the gas-phase abstraction Rh(MeCp)(chd) + F → Rh(cyclo[CH2CHCHCHCHCH])(MeCp) + HF, chd: 1,3-cyclohexadiene | r²SCAN-D4//ωB97X-D3(BJ) (remark: the same calculation in ωB97M-V missed its lab check on transition metals' reaction enthalpies) | reaction enthalpy at 298 K -220.8 kJ/mol
gas-phase protolysis TaH3Cp2 + N2H4 → TaH3(NH2NH)Cp + CpH | PW6B95-D3(BJ)//ωB97X-D3(BJ) (remark: the same calculation in ωB97M-V missed its lab check on transition metals' reaction enthalpies) | reaction enthalpy at 298 K 99.2 kJ/mol
gas-phase oxidative addition Rh(C2H4)2(acac) + Si2H6 -> Rh(C2H4)2(SiH3)2(acac) (acac = acetylacetonate), acac: acetylacetonate | PW6B95-D3(BJ)//ωB97X-D3(BJ) (remark: the same calculation in ωB97M-V missed its lab check on transition metals' reaction enthalpies) | reaction enthalpy at 298 K -50.7 kJ/mol
protonolysis reaction TiH2Cl2(g) + H2(g) → TiH3Cl(g) + HCl(g) | CCSD(T)//ωB97X-D3(BJ) (remark: the same calculation in ωB97M-V missed its lab check on transition metals' reaction enthalpies) | reaction enthalpy at 298 K 203.2 kJ/mol
Mo(C6H6)(CO)2 + SiH2Cl2 → MoH(SiHCl2)(C6H6)(CO)2 (gas phase, oxidative addition) | PW6B95-D3(BJ)//ωB97X-D3(BJ) (remark: the same calculation in ωB97M-V missed its lab check on transition metals' reaction enthalpies; the bond is only partly broken in the product) | reaction enthalpy at 298 K -164.2 kJ/mol
the gas-phase protolysis SiH2Cl2 + CH3CH2OH → SiH2ClOCH2CH3 + HCl | ωB97M-V//ωB97X-D3(BJ) | reaction enthalpy at 298 K -17.3 kJ/mol | Gibbs energy of reaction at 100 °C and 1 bar -12.1 kJ/mol | Gibbs energy of reaction at 200 °C and 1 bar -10.2 kJ/mol | Gibbs energy of reaction at 300 °C and 1 bar -8.3 kJ/mol | Gibbs energy of reaction at 400 °C and 1 bar -6.3 kJ/mol
the gas-phase abstraction Pt(MeCp)(CH3)3 + F → Pt(MeCp)(CH2)(CH3)2 + HF | PBE0-D3(BJ)//ωB97X-D3(BJ) (remark: the same calculation in ωB97M-V missed its lab check on transition metals' reaction enthalpies) | reaction enthalpy at 298 K -146.8 kJ/mol
the gas-phase addition WOCl4 + HCOOH → W(HCOO)(OH)Cl4 | r²SCAN-D4//ωB97X-D3(BJ) (remark: not checked against measurements) | reaction enthalpy at 298 K 17.2 kJ/mol
ligand-exchange channel of the gas-phase Ga(C2H5)3 + SiH3N(CH3)2 reaction leading to Ga(N(CH3)2)(C2H5)2 + SiH3CH2CH3 | PBE0-D3(BJ)//ωB97X-D3(BJ) (remark: not checked against measurements) | reaction enthalpy at 298 K -19.8 kJ/mol
the gas-phase addition Mo((CH3)3CN)2Cl2 + BH3 → MoH(BH2NC(CH3)3)((CH3)3CN)Cl2 | ωB97M-V//ωB97X-D3(BJ) (remark: not checked against measurements; a species has a lower, rearranged form) | reaction enthalpy at 298 K -100.8 kJ/mol | Gibbs energy of reaction at 100 °C and 1 bar -42.2 kJ/mol | Gibbs energy of reaction at 200 °C and 1 bar -26.6 kJ/mol | Gibbs energy of reaction at 300 °C and 1 bar -11.1 kJ/mol | Gibbs energy of reaction at 400 °C and 1 bar 4.3 kJ/mol
the gas-phase silylation VCl4 + Si2H6 → V(SiH3)Cl3 + SiH3Cl | r²SCAN-D4//ωB97X-D3(BJ) (remark: not checked against measurements) | reaction enthalpy at 298 K 39.9 kJ/mol
protonolysis reaction In(CH3)2(OH)(g) + H2O(g) → In(CH3)(OH)2(g) + CH4(g) | r²SCAN-D4//ωB97X-D3(BJ) | reaction enthalpy at 298 K -59.6 kJ/mol
gas-phase protolysis Rh(EtCp)(cod) + N2H4 → Rh(NH2NH)(cod) + EtCpH, EtCpH: 1-ethylcyclopentadiene, cod: 1,5-cyclooctadiene | PW6B95-D3(BJ)//ωB97X-D3(BJ) (remark: the same calculation in ωB97M-V missed its lab check on transition metals' reaction enthalpies) | reaction enthalpy at 298 K 132.7 kJ/mol
the gas-phase abstraction Al(CH3)2Cl + Br → Al(CH2)(CH3)Cl + HBr | ωB97M-V//ωB97X-D3(BJ) | reaction enthalpy at 298 K 55.7 kJ/mol | Gibbs energy of reaction at 100 °C and 1 bar 46.7 kJ/mol | Gibbs energy of reaction at 200 °C and 1 bar 43.7 kJ/mol | Gibbs energy of reaction at 300 °C and 1 bar 40.5 kJ/mol | Gibbs energy of reaction at 400 °C and 1 bar 37.2 kJ/mol
protonolysis reaction GaF3(g) + H2O2(g) → Ga(OOH)F2(g) + HF(g) | r²SCAN-D4//ωB97X-D3(BJ) | reaction enthalpy at 298 K 20.8 kJ/mol
protonolysis reaction In(CH3)2I(g) + HI(g) → In(CH3)I2(g) + CH4(g) | PW6B95-D3(BJ)//ωB97X-D3(BJ) | reaction enthalpy at 298 K -165.0 kJ/mol
gas-phase abstraction reaction Al(CH3CH(CH3)O)(CH3)2 + O → Al(CH3CH(CH2)O)(CH3)2 + OH | ωB97M-V//ωB97X-D3(BJ) | reaction enthalpy at 298 K -1.0 kJ/mol | Gibbs energy of reaction at 100 °C and 1 bar -9.7 kJ/mol | Gibbs energy of reaction at 200 °C and 1 bar -12.6 kJ/mol | Gibbs energy of reaction at 300 °C and 1 bar -15.6 kJ/mol | Gibbs energy of reaction at 400 °C and 1 bar -18.7 kJ/mol
the gas-phase abstraction IrH(PF3)4 + Cl → Ir(PF3)4 + HCl | r²SCAN-D4//ωB97X-D3(BJ) (remark: the same calculation in ωB97M-V missed its lab check on transition metals' reaction enthalpies; strong spin-orbit coupling is left out) | reaction enthalpy at 298 K -94.2 kJ/mol
ligand redistribution Al(C2H5)Cl2(g) + Zn(C2H5)2(g) → Al(C2H5)2Cl(g) + Zn(C2H5)Cl(g) | PBE0-D3(BJ)//ωB97X-D3(BJ) (remark: not checked against measurements) | reaction enthalpy at 298 K -6.6 kJ/mol
gas-phase oxidative addition Rh(EtCp)(CO) + H2O → RhH(EtCp)(OH)(CO) | ωB97M-V//ωB97X-D3(BJ) (remark: this method missed its lab check on transition metals' reaction enthalpies) | reaction enthalpy at 298 K -49.0 kJ/mol | Gibbs energy of reaction at 100 °C and 1 bar 9.5 kJ/mol | Gibbs energy of reaction at 200 °C and 1 bar 25.4 kJ/mol | Gibbs energy of reaction at 300 °C and 1 bar 41.2 kJ/mol | Gibbs energy of reaction at 400 °C and 1 bar 56.9 kJ/mol
ligand redistribution ZnCl2(g) + SiH2I2(g) → ZnClI(g) + SiH2ClI(g) | ωB97M-V//ωB97X-D3(BJ) (remark: not checked against measurements) | reaction enthalpy at 298 K -38.3 kJ/mol | Gibbs energy of reaction at 100 °C and 1 bar -42.4 kJ/mol | Gibbs energy of reaction at 200 °C and 1 bar -43.5 kJ/mol | Gibbs energy of reaction at 300 °C and 1 bar -44.6 kJ/mol | Gibbs energy of reaction at 400 °C and 1 bar -45.6 kJ/mol
protonolysis reaction B(CH3)3(g) + CH3OH(g) → B(CH3)2(OCH3)(g) + CH4(g) | PW6B95-D3(BJ)//ωB97X-D3(BJ) | reaction enthalpy at 298 K -147.0 kJ/mol
Pt(CH3)2(CO) + SiH2Cl2 → PtH(SiHCl2)(CH3)2(CO) (gas phase, oxidative addition) | r²SCAN-D4//ωB97X-D3(BJ) (remark: the same calculation in ωB97M-V missed its lab check on transition metals' reaction enthalpies; the bond is only partly broken in the product) | reaction enthalpy at 298 K -91.7 kJ/mol
gas-phase reaction CH2CCHNH2 → CH2CCNH + H2 | ωB97M(2)//PBE0-D3(BJ) (remark: not checked against measurements) | reaction enthalpy at 298 K 141.6 kJ/mol